Calculated properties

crystal	system	functional	remark	¹¹⁵In C_Q [MHz]	electric-field-gradient (EFG) asymmetry η
amorphous indium zinc oxide with an atomic In:Zn ratio of 2:1	In atom (with a share of the trapped electrons; neighbours O at 2.08, 2.09, 2.13 and 2.33 Å; nearest metal In at 2.89 Å; 1.95 Å from the defect) at an O vacancy with one H 3.3 Å away (charge -1; as H on metal; the missing O was bonded to 3 In and 1 Zn; the metals nearest to the vacant site are In at 1.8 Å, In at 1.9 Å, In at 2.0 Å, In at 3.4 Å and In at 3.5 Å)	HSE06 on r²SCAN geometries	such values missed their lab check, which had only other elements; a learned potential made the glass; metals trap two of the electrons, and in HSE06 such forms are almost never as stable as charge +1	121	0.72
amorphous In-Ga-Zn-O (In:Ga:Zn = 3:2:1)	In atom (bonded to 6 O at 2.11 to 2.39 Å), melt-quench model no. 4, without defects	r2SCAN meta-GGA	such values missed their lab check, which had only other elements; a learned potential made the glass	246	0.44